Sc₂Sb₂Se₃Te₃ (space group No. 8) | r2SCAN+D3(BJ) | mean layer spacing 9.873 angstrom
PVS₄ (space group No. 12) | rVV10 | mean layer spacing 6.255 angstrom
Ga₃TeSeS (space group No. 8) | HSE06+D3 | mean layer spacing 8.414 angstrom
palladium tin selenide PdSnSe₄ (space group No. 12) | HSE06+D3 | mean layer spacing 5.722 angstrom
NbS₂Br₂ (space group No. 12) | HSE06+D3 | mean layer spacing 6.652 angstrom
B₇N₄P₃ (space group No. 8) | HSE06+D3 | mean layer spacing 3.566 angstrom
vanadium cadmium chloride V₂CdCl₆ (space group No. 12) | r2SCAN+rVV10 (remark: not the ground state) | mean layer spacing 5.763 angstrom
tin platinum sulfide Sn₂PtS₆ (space group No. 12) | r2SCAN+D3(BJ) | mean layer spacing 5.727 angstrom
TaHf₂S₄Se₂ (space group No. 12) | r2SCAN+D3(BJ) | mean layer spacing 6.055 angstrom
Bi₄ScSbTe₉ (space group No. 8) | r2SCAN+D3(BJ) | mean layer spacing 10.44 angstrom
Pt₂TaS₃Se₃ (space group No. 8) | r2SCAN+D3(BJ) | mean layer spacing 5.726 angstrom
In₄Se₃S (space group No. 6) | HSE06+D3 | mean layer spacing 8.515 angstrom
TiHfSe₂Te₂ (space group No. 8) | r2SCAN+D3(BJ) | mean layer spacing 6.481 angstrom
TiHfSSe₃ (space group No. 6) | r2SCAN+D3(BJ) | mean layer spacing 6.054 angstrom
Ge₂SnF₈ (space group No. 12) | r2SCAN+rVV10 | mean layer spacing 4.934 angstrom
WNbS₃Se (space group No. 6) | r2SCAN+D3(BJ) | mean layer spacing 6.155 angstrom
Mo₂SSeTe₂ (space group No. 8) | HSE06+D3 | mean layer spacing 6.856 angstrom
HfSeTe (space group C2/m) | r2SCAN+D3(BJ) | mean layer spacing 6.563 angstrom
TaHfS₂Se₂ (space group No. 12) | r2SCAN+D3(BJ) | mean layer spacing 6.149 angstrom
Mo₂NbSSe₅ (space group No. 8) | r2SCAN+D3(BJ) | mean layer spacing 6.322 angstrom
CaSb2F12 (space group C2) | r2SCAN+D3(BJ) | mean layer spacing 9.469 angstrom
NbTi2Mo2S10 (space group Cm) | r2SCAN+D3(BJ) | mean layer spacing 6.004 angstrom
nickel bismuth fluoride NiBi₂F₈ (space group No. 12) | r2SCAN+rVV10 (remark: not the ground state) | mean layer spacing 4.030 angstrom
zirconium tin selenide ZrSnSe₄ (space group No. 12) | r2SCAN+D3(BJ) | mean layer spacing 6.175 angstrom
Mo₃W₂S₂Se₈ (space group No. 8) | r2SCAN+D3(BJ) | mean layer spacing 6.470 angstrom
PtSnV2Se8 (space group C2/m) | rVV10 | mean layer spacing 5.679 angstrom
TaHf₃Se₄Te₄ (space group No. 8) | r2SCAN+D3(BJ) | mean layer spacing 6.586 angstrom
Ge₄SSe₂Te (space group No. 6) | r2SCAN+rVV10 | mean layer spacing 5.536 angstrom
zirconium titanium tin selenide Zr₂TiSn₂Se₁₀ (space group No. 12) | HSE06+D3 | mean layer spacing 6.317 angstrom
nickel vanadium selenide NiV₂Se₆ (space group No. 12) | r2SCAN+D3(BJ) | mean layer spacing 6.081 angstrom
ZrTaSn2Se8 (space group P2/m) | r2SCAN+D3(BJ) | mean layer spacing 6.172 angstrom
gold iodide AuI (space group No. 12) | rVV10 | mean layer spacing 6.310 angstrom